Computed values

## ZrPtAg2 [Cmcm]
MACE-MPA-0 (machine-learned potential) results
bulk modulus B: 117 GPa

## HfZnNi [I4mm]
r2SCAN results
volume per atom: 15 Å³ per atom